Computed values

When the elementary step HI(ads) + Cl(ads) → HCl(ads) + I(ads) on Rh(111) is calculated with rev-vdW-DF2, the d(I–H) at the transition state for the bond being cleaved is 1.83 Å, the H-Cl bond length in the transition state (forming bond) is 1.76 Å, the rigid-slab imaginary frequency at the first-order saddle point, given as a positive number is 297 cm^-1, the total net Bader charge of the adsorbed species in the TS geometry is -0.19 e and the ZPE difference between transition state and initial state is -0.06 eV.